| formula | system | method | remark | energy change of the anion on relaxation from the neutral geometry [eV] |
|---|---|---|---|---|
| gaseous Se(NH2) | name: amidoselenium | ωB97M-V//ωB97X-D3(BJ) | - | -0.49 |
| gaseous IrOCl | name: chlorooxoiridium | ωB97M-V//ωB97X-D3(BJ) | a ground state's spin is unsure | -0.18 |
| gaseous HfH | name: hafnium monohydride | ωB97M-V//ωB97X-D3(BJ) | - | -0.03 |
| gaseous WF5(NHMe) | name: pentafluoro(methylamido)tungsten | ωB97M-V//ωB97X-D3(BJ) | - | -0.48 |